| Compound | Space group | Theory | Result |
|---|---|---|---|
| V4MnCoO12 | #1 | HSE06 | calculated electronic band gap 2.77 eV |
| PdSc6P2Se3 | #12 | r2SCAN | imaginary part of the interband dielectric function at 3 eV 8.4; imaginary part of the interband dielectric function at 5 eV 9.6 |
| FeCuLiO4 | #74 | HSE06 | max abs(m) in Fe atomic spheres 3.26 μ_B |
| Ba4SbSe2Br | #139 | r2SCAN+rVV10 | electron DOS effective mass 0.64 m0; effective density of states at the conduction band edge at 300 K 1.3e+19 cm^-3; splitting between the lowest and second-lowest conduction bands 0.00 eV; m_h 0.43 m0; hole DOS effective mass 0.73 m0; effective DOS N_v (T = 300 K) 1.6e+19 cm^-3 |